First-principles data

Calculations on MgLaLuSe4 [I4mm, No. 107] with r2SCAN+rVV10 (remark: doubtful: it includes the strain energy of another functional's geometry) yield an energy of formation of -1.67 eV/atom.
With r²SCAN, we obtain for ScAlO3 [Imma] an energy of formation of -3.54 eV/atom.
Calculations on Sc2YLuO6 [P3m1, No. 156] with GGA-PBEsol yield an energy of formation of -3.61 eV/atom.
Calculations on Sm2Mn10Ir [I4/mmm, No. 139] with GGA-PBE yield an energy of formation of 0.15 eV/atom.